Computed values

According to DFT-r2SCAN, tetragonal V2YLuO8 in I-4m2 has an effective mass of electrons of 1.20 mₑ. At the r2SCAN+rVV10 level, triclinic C10H7F3N2O2S in P-1 shows an effective mass of electrons of 17.00 mₑ. At the DFT-r2SCAN level, orthorhombic lithium hydrogen sulfide in Pmc2_1 shows an effective mass of electrons of 0.56 mₑ. According to DFT-r2SCAN, rhombohedral TaFrF6 in R-3 has an effective mass of electrons of 26.00 mₑ. At the r2SCAN+rVV10 level, triclinic C16H10N2OS in P-1 shows an effective mass of electrons of 23.00 mₑ. According to r2SCAN+rVV10, triclinic C8H6BrN3O2 in P-1 has an effective mass of electrons of 4.40 mₑ. At the r2SCAN+rVV10 level, Cs2NaLuBi2 in Ibam shows an effective mass of electrons of 0.24 mₑ. According to r2SCAN+rVV10, trigonal Mg2CaCs3Br9 in P-3m1 has an effective mass of electrons of 0.35 mₑ. At the r2SCAN+rVV10 level, tetragonal PuNaCl4 in P4/mmm shows an effective mass of electrons of 14.00 mₑ. At the r2SCAN+rVV10 level, triclinic Tc2NaBr8 in P-1 shows an effective mass of electrons of 5.90 mₑ. According to r2SCAN+rVV10, tetragonal K2TeCl4 in I4/mmm has an effective mass of electrons of 0.82 mₑ. At the r2SCAN+rVV10 level, monoclinic TcNa2I8 in C2/m shows an effective mass of electrons of 13.00 mₑ. According to DFT-r2SCAN, trigonal ZrNpCaO6 in P-31c has an effective mass of electrons of 28.00 mₑ. According to DFT-r2SCAN, orthorhombic Pb3Li14Rb2O14 in Immm has an effective mass of electrons of 0.60 mₑ. According to r2SCAN+rVV10, orthorhombic Bi2Rb8Se in Immm has an effective mass of electrons of 0.16 mₑ. According to r2SCAN+rVV10, AuSnSbTe3 in P21/m has an effective mass of electrons of 0.22 mₑ.